{"formula": "TaRh", "sg": "P4/nmm", "case": "neutral vacant Ta site, 32-atom cell, Rh-rich", "xc": "DFT-r2SCAN", "E_form [eV]": 2.59}
{"formula": "HfVTa₂Ge₂", "sg": "I4mm", "xc": "DFT-PBEsol", "second-order elastic constant C33 [GPa]": 328.0, "second-order elastic constant C44 [GPa]": 34.16, "Poisson's ratio (Hill)": 0.395}